Calculated properties

the reaction MoH(Cp)* → Mo(Cp)* + H* on Mo(111) by harmonic transition-state theory on optB88-vdW//rev-vdW-DF2 (remark: the same calculation in rev-vdW-DF2 missed its lab check on barriers) -> log10 kf(200 °C) in s⁻¹ 12.0, log10 kf(300 °C) in s⁻¹ 12.2, log10 kf(400 °C) in s⁻¹ 12.4, base-10 logarithm of the per-site reverse rate constant in s⁻¹ at 300 °C and unit coverages 10.3
reaction RuCp(CO)* → Ru(Cp)* + CO* on Ru(0001) by harmonic transition-state theory on rev-vdW-DF2 (remark: this method missed its lab check on barriers) -> log10 kf(200 °C) in s⁻¹ 10.3, log10 kf(300 °C) in s⁻¹ 10.8, log10 kf(400 °C) in s⁻¹ 11.2, base-10 logarithm of the per-site reverse rate constant in s⁻¹ at 300 °C and unit coverages 9.3
the reaction CCHCH2CCCH2CHC* → CCHCH2CCCHCHC* + H* on Rh(211) by harmonic transition-state theory on r2SCAN+rVV10//rev-vdW-DF2 (remark: the same calculation in rev-vdW-DF2 missed its lab check on barriers; the slab's lower magnetic state isn't used) -> log10 kf(200 °C) in s⁻¹ 8.8, log10 kf(300 °C) in s⁻¹ 9.6, log10 kf(400 °C) in s⁻¹ 10.1, base-10 logarithm of the per-site reverse rate constant in s⁻¹ at 300 °C and unit coverages 3.1